Relaxed structures from a DFT study of these cases:
- an O vacancy with added N near the interface of amorphous SiO2 on β-Ga2O3(-201)
- an O vacancy near the interface of amorphous SiO2 on β-Ga2O3(-201)

They can include metastable forms and reference structures, such as a clean host or a free molecule. Learned potentials proposed many of the starting structures, and made any amorphous part.

A periodic cell (Ga60NO155Si33, charge +3), relaxed in r2SCAN:
249
Lattice="10.5862 0 0 0.3246 10.5813 0 0 0 27.0751" pbc="T T T"
Ga 7.992 0.607 0.336
Ga 4.102 6.822 0.288
Ga 10.267 2.91 0.599
Ga 1.758 4.784 0.675
O 9.768 1.136 0.839
O 3.502 5.184 0.911
O 5.816 7.184 0.908
O 8.054 9.415 0.898
O 8.979 6.563 1.055
O 2.06 0.361 1.215
O 1.408 3.066 1.16
Ga 6.377 8.855 1.258
O 10.769 8.902 1.263
O 6.952 1.649 1.407
O 3.046 8.009 1.377
O 4.112 2.406 1.482
O 6.292 4.505 1.475
O 5.138 10.127 1.498
O 9.09 3.866 1.591
O 0.852 5.978 1.726
Ga 4.554 4.116 2.225
Ga 0.146 0.106 2.251
Ga 5.322 1.226 2.302
Ga 7.447 3.252 2.27
Ga 6.583 6.14 2.333
Ga 9.035 8.476 2.255
Ga 2.465 2.112 2.398
Ga 1.478 7.578 2.399
Ga 3.52 9.628 2.366
Ga 9.698 5.482 2.516
O 7.194 8.028 2.978
O 0.786 1.532 3.334
O 1.714 9.34 3.321
O 9.526 10.074 3.265
O 3.487 0.761 3.442
O 5.775 2.894 3.444
O 2.988 3.679 3.443
O 7.965 5.358 3.449
O 5.096 5.703 3.43
O 10.047 7.317 3.422
O 6.334 0.15 3.661
O 8.497 2.323 3.683
O 4.506 8.597 3.705
O 10.689 4.434 3.779
O 2.3 6.598 3.822
Ga 8.024 0.627 4.131
Ga 10.213 2.715 4.143
Ga 1.837 4.862 4.181
Ga 4.038 6.915 4.242
Ga 6.186 9.074 4.227
Ga 5.598 3.108 5.232
Ga 1.561 9.449 5.188
Ga 3.43 0.959 5.259
Ga 7.781 5.26 5.267
Ga 9.966 7.346 5.265
O 5.077 1.461 5.922
O 7.262 3.611 5.896
O 9.443 5.71 5.945
O 1.031 7.832 5.918
O 3.204 9.895 5.903
O 0.059 0.052 5.999
O 7.88 0.734 6.038
O 8.774 8.526 6.043
O 2.287 2.14 6.116
O 10.086 2.846 6.05
O 4.462 4.289 6.08
O 1.686 4.965 6.078
O 6.611 6.453 6.053
O 3.868 7.081 6.12
O 6.035 9.203 6.086
Ga 0.674 1.588 7.008
Ga 8.306 2.49 7.014
Ga 2.899 3.723 7.042
Ga 9.423 10.066 7.011
Ga 6.129 0.387 7.085
Ga 10.519 4.581 7.053
Ga 5.078 5.824 7.063
Ga 2.1 6.708 7.068
Ga 7.236 7.956 7.085
Ga 4.261 8.83 7.087
O 9.475 1.239 8.042
O 1.115 3.366 8.104
O 3.296 5.448 8.091
O 5.479 7.62 8.116
O 7.647 9.708 8.086
O 6.805 1.905 8.19
O 8.971 3.958 8.202
O 0.565 6.095 8.158
O 2.743 8.222 8.198
O 4.871 10.386 8.166
O 1.61 0.536 8.337
O 3.906 2.706 8.399
O 6.089 4.807 8.361
O 8.24 6.897 8.392
O 10.433 9.015 8.357
Ga 3.309 1.03 8.749
Ga 9.972 7.305 8.826
Ga 5.622 3.115 8.916
Ga 7.799 5.185 8.89
Ga 1.553 9.416 8.886
Ga 9.223 1.449 9.837
Ga 0.896 3.575 9.919
Ga 3.143 5.52 9.905
Ga 5.3 7.758 9.933
Ga 7.541 9.846 9.915
O 0.293 1.934 10.47
O 4.75 6.119 10.529
O 9.216 10.332 10.473
O 2.599 3.901 10.598
O 6.958 8.227 10.562
O 2.993 1.054 10.672
O 1.996 6.735 10.714
O 9.857 7.405 10.72
O 6.117 0.487 10.75
O 5.622 3.357 10.787
O 7.653 5.285 10.798
O 10.323 4.656 10.895
O 4.224 8.991 10.862
O 1.511 9.505 10.857
O 8.289 2.357 11.251
Ga 4.444 0.183 11.41
Ga 1.316 0.919 11.618
Ga 8.023 7.089 11.621
Ga 10.277 9.201 11.641
Ga 0.472 6.184 11.727
Ga 2.74 8.138 11.675
Ga 5.718 5.012 11.753
Ga 6.459 2.038 11.992
Ga 8.769 4.177 11.962
Ga 3.482 3.004 12.065
O 10.46 0.236 12.631
O 4.706 1.694 12.583
O 8.714 8.688 12.552
O 6.379 6.503 12.657
O 0.782 7.861 12.842
Ga 9.12 1.422 12.921
O 1.91 2.283 12.864
O 4.191 4.548 12.869
O 9.006 5.966 12.947
O 1.438 5.128 12.992
O 3.641 7.355 13.121
O 6.956 3.664 13.176
O 4.627 9.826 13.204
O 7.467 0.762 13.309
O 9.685 3.118 13.302
Ga 0.828 3.529 13.747
Ga 3.036 5.745 13.737
N 5.603 9.282 13.679
Ga 7.61 9.542 13.689
Ga 5.476 7.366 13.995
Si 8.47 6.526 14.456
Si 0.606 7.87 14.489
O 7.413 7.797 14.559
Si 6.975 3.817 14.855
O 0.923 9.377 14.92
O 7.809 5.208 15.144
O 1.679 6.793 15.064
O 9.813 7.224 15.052
O 0.67 4.168 15.44
O 7.644 2.486 15.499
O 5.482 3.941 15.498
O 9.223 0.313 15.561
O 4.803 6.952 15.581
O 3.083 5.063 15.672
Si 1.459 5.434 16.008
Si 0.469 10.412 16.098
O 1.101 1.134 16.256
Si 8.086 1.198 16.387
O 3.229 2.709 16.37
Si 4.16 4.023 16.429
O 6.837 0.252 16.819
O 3.865 9.237 16.829
Si 4.816 7.899 16.877
O 6.351 8.393 17.126
Si 2.101 1.961 17.276
O 0.877 5.923 17.384
O 0.495 9.502 17.411
O 8.905 1.647 17.682
O 4.428 4.499 17.945
Si 6.73 9.718 17.982
O 2.999 0.976 18.147
O 4.199 7.072 18.123
O 8.139 4.082 18.176
O 1.311 2.939 18.294
Si 3.773 10.034 18.275
O 9.094 6.387 18.736
O 6.438 6.011 18.78
Si 10.71 6.235 18.805
O 5.335 10.062 18.78
Si 8.47 2.659 18.864
Si 4.841 5.799 18.881
Si 0.954 9.173 18.947
O 7.98 9.467 18.974
Si 7.875 5.384 19.119
O 2.546 9.398 19.134
O 0.711 7.628 19.307
O 7.084 2.138 19.523
Si 0.642 3.393 19.728
O 0.518 5.005 19.748
O 9.748 2.74 19.841
O 10.5 10.08 19.805
Si 8.961 9.74 20.258
O 4.295 5.772 20.386
O 7.847 4.892 20.652
Si 6.889 1.513 21.024
O 1.484 2.995 21.019
O 8.009 0.366 21.099
O 5.394 0.924 21.181
O 9.091 8.494 21.281
O 3.254 10.291 21.718
Si 4.37 5.527 22.011
O 7.303 2.666 22.069
Si 7.269 4.284 22.053
Si 4.116 0.778 22.168
O 5.711 4.657 22.241
O 3.511 2.245 22.369
Si 2.308 3.299 22.382
O 2.996 4.758 22.401
O 0.86 8.774 22.525
Si 9.804 8.611 22.747
Si 2.135 9.759 22.83
O 4.497 6.844 22.951
O 8.249 4.865 23.186
O 1.159 0.546 23.366
O 9.228 9.951 23.477
O 4.678 0.332 23.613
O 9.319 7.294 23.555
O 1.341 3.094 23.691
O 3.059 9.155 24.009
Si 8.253 6.19 24.117
O 6.726 6.643 24.235
Si 0.826 1.724 24.389
Si 5.197 7.116 24.423
O 9.828 1.591 24.701
Si 4.392 9.855 24.651
Si 8.932 0.213 24.852
O 5.445 8.675 24.86
O 7.611 0.675 25.636
O 8.692 5.794 25.61
O 4.267 6.509 25.591
O 1.536 1.487 25.854
O 9.901 9.71 25.905
O 3.699 0.008 26.057
O 0.235 7.237 26.309
O 1.793 9.402 26.326
Si 2.21 0.225 26.637
O 10.709 4.65 26.71
Si 9.774 6.057 26.744
Si 0.361 8.796 26.672

A periodic cell (Ga60NO155Si33, charge +3), relaxed in r2SCAN:
249
Lattice="10.5862 0 0 0.3246 10.5813 0 0 0 27.0751" pbc="T T T"
Ga 4.121 6.854 0.303
Ga 8.012 0.631 0.361
Ga 10.296 2.925 0.616
Ga 1.777 4.809 0.682
O 9.793 1.152 0.849
O 3.53 5.203 0.905
O 5.845 7.207 0.902
O 8.075 9.441 0.921
O 1.451 3.078 1.141
O 8.973 6.553 1.059
O 2.08 0.376 1.209
Ga 6.396 8.879 1.281
O 10.779 8.909 1.276
O 6.972 1.686 1.421
O 3.068 8.035 1.379
O 4.147 2.442 1.506
O 6.322 4.527 1.493
O 5.162 10.161 1.497
O 9.118 3.884 1.6
O 0.867 6.014 1.71
Ga 0.173 0.123 2.264
Ga 5.356 1.242 2.331
Ga 7.487 3.273 2.305
Ga 4.568 4.167 2.258
Ga 6.63 6.177 2.34
Ga 9.057 8.509 2.286
Ga 2.477 2.136 2.413
Ga 1.504 7.599 2.413
Ga 3.547 9.653 2.374
Ga 9.727 5.506 2.532
O 7.219 8.045 2.986
O 0.81 1.562 3.33
O 1.744 9.365 3.318
O 9.557 10.099 3.281
O 3.525 0.799 3.438
O 3.011 3.711 3.437
O 5.121 5.738 3.412
O 10.065 7.332 3.429
O 5.796 2.939 3.452
O 7.988 5.359 3.458
O 6.378 0.163 3.656
O 8.537 2.339 3.693
O 4.548 8.613 3.686
O 0.151 4.449 3.772
O 2.34 6.604 3.812
Ga 8.06 0.648 4.163
Ga 10.249 2.74 4.179
Ga 1.871 4.882 4.232
Ga 6.215 9.096 4.25
Ga 4.069 6.942 4.261
Ga 1.597 9.476 5.197
Ga 3.466 0.998 5.273
Ga 5.629 3.149 5.26
Ga 7.822 5.287 5.29
Ga 9.993 7.373 5.285
O 5.13 1.484 5.894
O 7.305 3.629 5.892
O 9.492 5.726 5.943
O 1.069 7.851 5.896
O 3.252 9.921 5.867
O 0.096 0.086 5.99
O 8.787 8.561 6.029
O 7.918 0.765 6.056
O 2.318 2.206 6.073
O 10.129 2.88 6.07
O 4.484 4.341 6.07
O 1.725 4.997 6.117
O 6.644 6.478 6.054
O 3.906 7.114 6.123
O 6.069 9.229 6.092
Ga 0.741 1.62 7.004
Ga 8.339 2.525 7.047
Ga 9.449 10.094 7.007
Ga 6.152 0.424 7.111
Ga 2.943 3.756 7.079
Ga 10.556 4.618 7.114
Ga 5.105 5.861 7.085
Ga 2.134 6.751 7.101
Ga 7.258 7.992 7.098
Ga 4.288 8.873 7.107
O 9.545 1.266 8.036
O 1.166 3.377 8.142
O 3.35 5.506 8.136
O 5.525 7.632 8.123
O 2.75 8.285 8.143
O 7.663 9.746 8.12
O 4.901 10.429 8.127
O 6.832 1.936 8.196
O 8.998 4.003 8.193
O 0.587 6.163 8.164
O 1.686 0.584 8.319
O 10.43 9.057 8.325
O 3.963 2.729 8.363
O 6.121 4.811 8.359
O 8.268 6.925 8.382
Ga 3.384 1.058 8.833
Ga 9.982 7.359 8.844
Ga 1.559 9.47 8.848
Ga 7.816 5.221 8.88
Ga 5.649 3.133 8.961
Ga 9.409 1.421 9.825
Ga 1.077 3.483 9.988
Ga 3.279 5.614 9.976
Ga 5.424 7.744 9.955
Ga 7.509 9.928 9.961
O 9.202 10.382 10.54
O 0.411 1.89 10.646
O 2.722 3.987 10.636
O 4.941 6.092 10.589
O 7.081 8.243 10.603
O 3.137 1.246 10.675
O 2.181 6.892 10.746
O 1.41 9.526 10.722
O 5.626 3.332 10.838
O 10.503 4.729 10.8
O 7.71 5.315 10.794
O 9.881 7.436 10.751
O 4.361 8.984 10.754
O 6.04 0.457 10.85
O 8.374 2.46 11.095
Ga 4.309 0.109 11.649
Ga 0.673 6.26 11.631
Ga 10.322 9.24 11.638
Ga 8.103 7.136 11.677
Ga 2.808 8.465 11.727
Ga 8.952 4.234 11.757
Ga 1.559 0.776 11.9
Ga 5.848 4.985 11.869
Ga 6.452 1.982 11.993
Ga 3.604 2.963 12.045
Ga 9.287 1.598 12.603
O 10.469 0.242 12.714
O 4.767 1.629 12.748
O 3.095 10.105 12.664
O 6.562 6.514 12.826
O 0.81 7.856 12.834
O 8.855 8.702 12.777
O 1.995 2.387 12.907
O 4.268 4.558 12.902
O 9.042 5.898 12.914
O 1.518 5.235 12.998
O 3.727 7.402 13.053
O 7.654 0.961 13.184
O 9.752 3.252 13.201
O 6.872 3.628 13.189
Ga 0.901 3.621 13.701
Ga 3.143 5.782 13.723
Ga 5.393 7.576 13.773
Ga 8.283 9.963 13.96
Si 8.561 6.224 14.444
N 6.945 8.627 14.438
Si 0.598 7.768 14.451
Si 6.875 3.699 14.841
O 0.662 9.291 14.932
O 9.907 6.912 15.035
O 7.701 7.731 14.983
O 1.778 6.855 15.095
O 7.815 5.023 15.184
O 0.687 4.23 15.406
O 4.876 7.059 15.425
O 7.514 2.361 15.516
O 5.419 3.848 15.549
O 8.922 0.084 15.592
O 3.117 5.073 15.707
Si 1.497 5.473 15.998
Si 10.883 10.312 16.118
O 0.86 1.081 16.229
O 3.069 2.655 16.315
Si 4.072 3.918 16.437
Si 7.884 1.129 16.471
Si 4.756 7.844 16.817
O 3.761 9.145 16.84
O 6.632 0.263 16.985
Si 1.938 1.895 17.208
O 6.259 8.362 17.208
O 0.906 5.934 17.389
O 0.348 9.434 17.44
O 8.855 1.532 17.668
O 4.337 4.328 17.981
O 4.133 6.897 17.97
O 2.819 0.872 18.051
Si 6.566 9.677 18.103
O 8.134 3.973 18.153
O 1.202 2.879 18.258
Si 3.622 9.949 18.268
O 9.02 6.318 18.612
O 6.376 5.873 18.689
Si 4.777 5.684 18.82
Si 10.636 6.184 18.757
Si 8.447 2.562 18.864
O 5.148 9.988 18.859
Si 7.83 5.301 19.049
Si 0.818 9.11 18.978
O 2.41 9.321 19.148
O 7.82 9.431 19.088
O 0.565 7.573 19.349
O 7.059 2.059 19.523
Si 0.576 3.338 19.705
O 0.395 4.942 19.703
O 10.379 10.038 19.824
O 9.71 2.629 19.853
O 4.263 5.773 20.339
Si 8.857 9.701 20.328
O 7.827 4.869 20.601
Si 6.851 1.493 21.046
O 1.447 2.992 20.989
O 7.958 0.343 21.18
O 5.358 0.9 21.176
O 9.019 8.457 21.343
O 3.218 10.27 21.703
Si 7.248 4.291 22.016
Si 4.343 5.526 21.967
Si 4.069 0.769 22.148
O 7.264 2.673 22.057
O 5.69 4.666 22.19
O 3.479 2.244 22.312
Si 2.278 3.297 22.348
O 2.97 4.756 22.36
O 0.825 8.758 22.527
Si 9.774 8.593 22.786
Si 2.102 9.745 22.824
O 4.478 6.828 22.929
O 8.229 4.874 23.147
O 1.132 0.54 23.344
O 9.216 9.941 23.512
O 4.616 0.36 23.61
O 9.302 7.281 23.606
O 1.33 3.086 23.669
O 3.03 9.147 24.003
Si 8.234 6.162 24.13
O 6.701 6.6 24.253
Si 0.824 1.717 24.379
Si 5.182 7.111 24.398
Si 4.368 9.847 24.632
O 9.829 1.594 24.707
O 5.449 8.68 24.775
Si 8.928 0.223 24.876
O 8.682 5.742 25.615
O 4.248 6.562 25.592
O 7.612 0.696 25.661
O 1.56 1.469 25.828
O 9.899 9.731 25.933
O 4.027 10.546 26.061
O 10.785 7.246 26.3
O 1.786 9.393 26.332
Si 2.213 0.211 26.636
O 10.725 4.658 26.717
Si 9.764 6.047 26.748
Si 0.351 8.796 26.686

A periodic cell (Ga60NO155Si33, charge +4, net moment 1 μB), relaxed in r2SCAN:
249
Lattice="10.5862 0 0 0.3246 10.5813 0 0 0 27.0751" pbc="T T T"
Ga 4.11 6.847 0.349
Ga 8.006 0.601 0.36
Ga 10.288 2.903 0.597
Ga 1.761 4.791 0.686
O 9.779 1.132 0.857
O 3.534 5.163 0.876
O 5.841 7.178 0.913
O 8.062 9.414 0.921
O 1.452 3.051 1.133
O 8.97 6.542 1.068
O 2.083 0.387 1.221
Ga 6.388 8.853 1.3
O 10.772 8.902 1.27
O 6.936 1.655 1.41
O 3.044 8.016 1.382
O 6.299 4.497 1.522
O 5.148 10.139 1.503
O 4.16 2.421 1.553
O 9.098 3.861 1.573
O 0.854 5.997 1.699
Ga 0.137 0.084 2.275
Ga 7.49 3.23 2.296
Ga 4.547 4.233 2.32
Ga 9.056 8.46 2.271
Ga 5.402 1.145 2.416
Ga 6.649 6.164 2.356
Ga 1.474 7.573 2.439
Ga 3.528 9.627 2.386
Ga 2.376 2.097 2.464
Ga 9.721 5.469 2.537
O 7.219 8.002 2.985
O 1.738 9.344 3.324
O 9.545 10.047 3.285
O 3.529 0.818 3.43
O 0.764 1.523 3.351
O 5.718 2.881 3.438
O 2.995 3.685 3.392
O 5.118 5.735 3.42
O 10.067 7.294 3.423
O 7.975 5.303 3.457
O 6.403 0.088 3.673
O 8.513 2.284 3.67
O 0.157 4.385 3.737
O 4.555 8.579 3.667
O 2.349 6.543 3.78
Ga 8.079 0.591 4.206
Ga 10.207 2.71 4.219
Ga 1.855 4.843 4.257
Ga 4.05 6.93 4.289
Ga 6.222 9.025 4.282
Ga 1.554 9.445 5.224
Ga 3.425 0.96 5.306
Ga 5.596 3.094 5.288
Ga 7.788 5.242 5.306
Ga 9.96 7.34 5.293
O 3.236 9.863 5.836
O 5.11 1.416 5.872
O 7.286 3.564 5.857
O 9.475 5.671 5.904
O 1.055 7.791 5.861
O 0.06 0.059 6.009
O 6.597 6.433 6.037
O 8.743 8.525 6.003
O 7.901 0.73 6.067
O 2.268 2.169 6.071
O 10.092 2.839 6.087
O 4.443 4.274 6.084
O 1.705 4.944 6.114
O 3.87 7.054 6.129
O 6.031 9.171 6.099
Ga 9.409 10.057 7.041
Ga 6.116 0.375 7.125
Ga 0.702 1.583 7.07
Ga 8.306 2.482 7.086
Ga 2.904 3.689 7.128
Ga 10.513 4.572 7.117
Ga 5.069 5.806 7.113
Ga 2.1 6.69 7.11
Ga 7.224 7.936 7.112
Ga 4.252 8.818 7.119
O 9.508 1.242 8.09
O 1.127 3.347 8.15
O 0.55 6.102 8.135
O 5.472 7.569 8.123
O 2.708 8.228 8.127
O 7.637 9.695 8.084
O 4.874 10.363 8.127
O 6.785 1.895 8.176
O 8.951 3.974 8.189
O 3.314 5.431 8.152
O 1.696 0.517 8.318
O 10.416 8.98 8.277
O 3.923 2.624 8.402
O 6.094 4.745 8.35
O 8.243 6.854 8.352
Ga 9.956 7.297 8.835
Ga 1.522 9.418 8.846
Ga 3.376 0.949 8.942
Ga 7.773 5.172 8.93
Ga 5.609 3.075 8.981
Ga 9.342 1.393 9.921
Ga 7.469 9.881 9.927
Ga 0.988 3.489 10.008
Ga 3.215 5.512 10.007
Ga 5.315 7.714 9.964
O 6.999 8.193 10.511
O 9.176 10.295 10.45
O 0.417 1.841 10.555
O 2.682 3.866 10.639
O 4.879 6.037 10.585
O 2.041 6.751 10.708
O 9.851 7.356 10.702
O 4.195 8.946 10.717
O 1.367 9.447 10.708
O 6.01 0.464 10.754
O 3.115 1.049 10.793
O 5.629 3.299 10.835
O 7.65 5.271 10.829
O 10.376 4.626 10.883
O 8.335 2.353 11.247
Ga 8.075 7.096 11.596
Ga 10.264 9.211 11.626
Ga 0.534 6.183 11.697
Ga 2.673 8.301 11.659
Ga 1.433 0.842 11.846
Ga 4.762 10.546 11.817
Ga 8.824 4.154 11.944
Ga 5.799 4.931 11.88
Ga 6.458 1.933 11.966
Ga 3.556 2.917 12.121
O 10.421 0.215 12.646
O 8.73 8.664 12.556
O 2.928 10.062 12.624
O 4.768 1.644 12.747
O 6.386 6.637 12.7
O 0.734 7.863 12.824
O 4.223 4.52 12.903
O 9.003 5.927 12.929
Ga 9.158 1.446 12.97
O 1.945 2.334 12.951
O 1.451 5.148 13.001
O 3.561 7.328 13.008
O 6.947 3.727 13.167
N 5.682 9.448 13.151
O 7.498 0.808 13.287
O 9.707 3.143 13.333
Ga 7.51 9.59 13.472
Ga 3.067 5.734 13.724
Ga 0.852 3.567 13.783
Ga 5.222 7.736 13.756
Si 8.489 6.446 14.434
O 7.348 7.656 14.454
Si 0.573 7.884 14.467
Si 6.981 3.82 14.853
O 0.913 9.38 14.927
O 9.763 7.252 15.042
O 1.651 6.821 15.057
O 7.886 5.147 15.181
O 4.747 7.204 15.395
O 7.635 2.475 15.47
O 5.502 3.98 15.515
O 0.711 4.202 15.478
O 9.257 0.356 15.572
O 3.129 5.139 15.692
Si 1.492 5.484 16.019
Si 0.488 10.423 16.101
O 1.143 1.127 16.287
Si 8.105 1.221 16.382
O 3.231 2.76 16.384
Si 4.179 4.06 16.434
Si 4.809 7.998 16.776
O 3.861 9.336 16.828
O 6.859 0.298 16.854
O 6.357 8.448 17.061
Si 2.122 1.988 17.29
O 0.934 5.963 17.413
O 0.492 9.514 17.422
O 8.921 1.704 17.673
O 4.47 4.529 17.954
O 4.231 7.098 17.998
Si 6.741 9.74 17.967
O 3.043 1.046 18.196
O 8.127 4.131 18.177
O 1.31 2.957 18.304
Si 3.791 10.09 18.285
O 9.136 6.417 18.746
Si 8.474 2.705 18.849
Si 4.866 5.87 18.826
O 6.466 6.094 18.792
Si 10.754 6.265 18.821
O 5.354 10.065 18.794
Si 0.965 9.201 18.949
O 7.982 9.461 18.971
Si 7.894 5.44 19.112
O 2.556 9.454 19.141
O 0.745 7.658 19.344
O 7.092 2.171 19.514
Si 0.644 3.418 19.726
O 9.739 2.791 19.847
O 0.551 5.032 19.774
O 10.502 10.095 19.82
Si 8.957 9.754 20.245
O 4.299 5.869 20.34
O 7.867 4.943 20.65
Si 6.899 1.542 21.004
O 1.481 2.99 21.024
O 7.998 0.378 21.095
O 5.394 0.962 21.181
O 9.075 8.514 21.286
O 3.256 10.315 21.721
Si 4.369 5.559 21.942
Si 7.271 4.314 22.023
O 7.295 2.697 22.059
Si 4.119 0.802 22.151
O 5.712 4.703 22.202
O 3.505 2.256 22.417
Si 2.302 3.324 22.373
O 3.007 4.776 22.355
O 0.852 8.8 22.523
Si 9.796 8.631 22.736
Si 2.113 9.795 22.81
O 4.485 6.855 22.94
O 8.227 4.882 23.192
O 1.143 0.583 23.349
O 9.222 9.963 23.491
O 4.69 0.339 23.609
O 9.331 7.311 23.562
O 1.346 3.13 23.7
O 3.03 9.194 24.008
Si 8.273 6.202 24.112
O 6.744 6.696 24.238
Si 0.818 1.756 24.379
Si 5.213 7.13 24.372
Si 4.349 9.892 24.644
O 9.822 1.612 24.714
Si 8.938 0.227 24.858
O 5.403 8.691 24.86
O 8.691 5.797 25.612
O 4.285 6.618 25.609
O 7.615 0.679 25.659
O 1.528 1.494 25.848
O 9.911 9.731 25.919
O 3.689 0.036 26.058
O 0.221 7.241 26.313
O 1.796 9.403 26.343
Si 2.189 0.236 26.644
O 10.718 4.645 26.713
Si 0.358 8.796 26.681
Si 9.772 6.05 26.753
